Computed values

When monoclinic Sr2Cu7AgAs4 [Pm, monoclinic] (middle pair) is calculated with SOGGA11, the density of electronic states g(E) within roughly 0.4 eV on either side of the Fermi level is 0.237 states/eV per atom.

When the point defect Pd_W (site 1 of 2) in gamma-WO3 (1 in 8) is calculated with vdW-DF2 (remark: doubtful: the moment doesn't fit the electron count, so bands are partly filled on this k-mesh), the total spin magnetic moment of the cell is 1.334 Bohr magnetons and the largest on-site spin moment is 0.128 Bohr magnetons.

When Se substituting for B in AlB2-type TiB2 [P6/mmm] (1 in 16) is calculated with SCAN, the density of electronic states g(E) within roughly 0.4 eV on either side of the Fermi level is 0.283 states/eV per atom.

When triclinic MgCdZn4S2Se4 [P1, triclinic] is calculated with DD-r²SCANH, the computed bandgap energy is 2.97 eV.

When the neutral point defect V_Ti (site 2 of 2) in rhombohedral Ti4SnTe8 [R-3m, rhombohedral] (26-atom cell) is calculated with DFT (PBEsol), the computed E_gap (HOMO-LUMO) is 0.000 eV.

We ran DFT-LDA on the neutral point defect V_O (site 2 of 3) in monoclinic IrAgBi2O8 [P2/m, monoclinic] (24-atom cell, from the pure elements) (remark: doubtful: it includes the strain energy of another functional's geometry) and found that its ΔE_f is 2.19 eV.

We ran DFT (PBEsol) on the (110) surface plane of tetragonal Ta2WC3 [I4/mmm, tetragonal] (8.8 Å film) and found that its surface energy per unit area is 1.66 J m-2.

When monoclinic ordered NbRhAs0.75P0.25 [Pm, monoclinic] is calculated with DFT (r2SCAN), the ρ is 9.508 g/cm3, the mean NN distance is 2.468 Å, the unit cell dimension a is 6.441 Å, the lattice parameter b is 3.840 Å, the unit cell dimension c is 7.337 Å and the angle β between the conventional lattice vectors a and c is 90.03 degrees.

We ran hybrid DFT (HSE06) on Se substituting for S (site 2 of 3) in CaPS3 [P21/c] (1 in 24) and found that its computed max. energy gap near E_F is 4.192 eV and its computed E_gap (HOMO-LUMO) is 4.192 eV.

We ran DFT (r2SCAN) on the point defect La_Ba in monoclinic BaSF [C2/m, monoclinic] (1 in 8) and found that its unit cell dimension a is 6.051 Å, its lattice parameter b is 6.165 Å, its unit cell dimension c is 7.377 Å, its average nearest-neighbor distance at the 4-coordinate dopant site is 2.455 Å and its change in cell volume per atom is -1.746 %.

We ran HSE12s on the point defect Sb_Pt in fluorite-type PtSn2 (1 in 8) (remark: doubtful) and found that its density of electronic states g(E) within roughly 0.4 eV on either side of the Fermi level is 0.416 states/eV per atom.

We ran DFT (r2SCAN) on rhombohedral ordered Hg0.25Zn0.75Te [R3m, rhombohedral] and found that its unit cell dimension a is 4.397 Å and its unit cell dimension c is 43.29 Å.